DFT results

The band of the Si-O stretch of OH bonded to Si (the 3rd highest in wavenumber of 3 such; one mode per cell) at the reacting site before the step O-H* + O-SiMe2(NMe2)* → (O)2SiMe2* + HNMe2 (earlier: SiMe2(NMe2)2 binds at O-H and loses NMe2 as HNMe2) on amorphous SiO2 with a surface OH density of 4.1 nm⁻² (simulation cell of 1.5 nm²) was studied in DFT (PBEsol) (remark: one small patch, and a learned potential made the glass), where its mean bond length ⟨r⟩ of the stretching bonds equals 1.643 Å.